DFT results

| compound | space group | theory | calculated band gap [eV] |
|---|---|---|---|
| B12O13Si4 | P-3m1 | HSE | 2.80 |
| RuSe2Si2 | P2_1/c | HSE | 1.35 |